Ir2Ti2Mg (P4/mbm) / MACE-MPA-0 (machine-learned potential) / bulk modulus B 142 GPa
PdScLa2O6 (C2/m), neutral O vacancy defect (3-fold site), pure-element reservoirs, 30-atom supercell / r²SCAN+rVV10 / defect formation energy 2.71 eV
SnCu2LaSb, (110) slab, t_film ≈ 9 Å, surface ∥ parent {100}_tet, Zn replacing the outermost Cu / r2SCAN / vacuum work function 3.82 eV
B20 AlPt, Bi-on-Pt substitution, site fraction 1/16 / r2SCAN / unit-cell edge length a 4.941 Å / mean distance between the dopant and its 7 nearest neighbours 2.874 Å / relative change in volume per atom 3.924 %
CuAuLa2, (110) slab, ca. 8 Å thick, in the ordered crystal's own setting / N12-SX (remark: doubtful: this k-mesh is coarse for a metal) / vacuum work function 2.76 eV
Al16P10SiAs5 (P1), short dopant–dopant distance / r2SCAN (remark: doubtful) / defect–defect interaction energy (negative if attractive) -0.539 eV
YFeF6 (C2/m), (100) surface, 13.1 Å film / HSE06 / net magnetic moment μ 0.62 μ_B/atom
CuScCaS2Te (Cmcm), neutral Te-on-Cu antisite defect, pure-element reservoirs, 36-atom supercell / r2SCAN (remark: doubtful: the cell, or its vacuum, may be too small for this result) / defect formation energy 3.95 eV
CaNbRh (P4/nmm), Ba substituting for Ca, 1 in 8 / SOGGA / mean density of states in a window of roughly ±0.4 eV centred on EF 0.737 states/eV per atom
Al2CaSe4 (I422) / HSE06 (remark: doubtful) / reciprocal of the direction-averaged inverse hole effective mass 0.935 m₀
Sc2SbTe (R3m), neutral Sc-on-Te antisite defect, pure-element reservoirs, 28-atom supercell / PBEsol / defect formation energy 4.43 eV
Fe12CoNi3 (Pm-3m) / PBEsol / bulk modulus B 204 GPa